DFT results

* GeH3BCl5AsSi (space group P2_1/m), at a pressure of 1 GPa: DD-PBE0 calculated bandgap energy 4.90 eV
* MgHg5S2Te4 (space group P3m1), +2.4% biaxial strain in the (0001) plane, other dimensions held: N12-SX calculated bandgap energy 0.00 eV
* Co7Sn (space group Fm-3m), +1.6% uniaxial strain along [110]: DFT-PBEsol calculated bandgap energy 0.00 eV
* ordered Cd0.8Mg0.2S (space group I-4m2): DFT-PBEsol harmonic average of the effective mass of holes over crystal directions 0.380 m_e, GH 17.55 GPa, Hill-averaged Young's modulus 48.03 GPa, C11 90.98 GPa, C12 38.40 GPa